With RPBE, we obtain for Ru in place of Si at the MoSi2(110) (tetragonal) / TiN(111) (Ti-terminated) coincidence interface (solute coverage 1 atom per 0.71 nm², 4:9 coincidence cell, 0.1° rotation, TiN strained 0.9% and 0.6%) (remark: not checked against measurements; an idealized interface, with no sites tried inside the TiN) a segregation energy at the most stable site, relative to a substitutional site in bulk MoSi2 (negative = favorable segregation) of -2.39 eV. Calculations on Mn on the Si site at the (114)[1-10] symmetric tilt grain boundary in C11b MoSi2 (solute swapped for a Si atom 2.6 Å from the plane of the boundary, one per 0.81 nm² of boundary area) with r2SCAN (remark: not checked against measurements) yield a segregation energy from substitutional solution in the MoSi2 bulk (negative when the solute is bound) of -0.41 eV.